Calculated properties

## TaW5Mo4 (P4/mmm)
HSE06 results
calculated band gap: 0.0 eV

## LiAg2InCl6 (R3)
WC results
calculated band gap: 1.8 eV